Simulation summary

When a sheet of GeSb2Te4 is calculated with DFT-r2SCAN (remark: doubtful), the electron affinity is 4.1 eV.
We ran DFT-PBE on a sheet of HfO2 and found that its electron affinity is 3.0 eV.
When a nanosheet of ordered InSe0.5S0.5 is calculated with HSE06@PBE (remark: doubtful), the electron affinity is 4.5 eV.
We ran DFT-PBE on a nanosheet of Te2 W1 and found that its electron affinity is 3.6 eV.
We ran DFT-r2SCAN on a nanosheet of ordered Ge0.5Sn0.5Se2 and found that its electron affinity is 5.5 eV.
When a nanosheet of Hf1 S1 Se1 (keeping the PtSSe lattice) is calculated with DFT (LDA), the electron affinity is 5.3 eV.
When a nanosheet of Cl1 N1 Zr1 is calculated with DFT-PBEsol, the electron affinity is 4.8 eV.
When a nanosheet of Mg1 O3 Sn2 (uniaxial Δa/a0 = +1%, with a the shortest lattice vector) is calculated with DFT-PBE, the electron affinity is 2.5 eV.
When a nanosheet of Hf1 S2 (ε = +2% along the shortest lattice translation, zero transverse strain) is calculated with DFT-PBE, the electron affinity is 5.0 eV.
We ran DFT-PBE on a nanosheet of Se1 Te1 W1 (isotropic in-plane strain of +1.5%) (remark: doubtful) and found that its electron affinity is 3.5 eV.
When a nanosheet of Ge1 S1 (isotropic in-plane strain of +3%) is calculated with DFT-PBE, the electron affinity is 3.3 eV.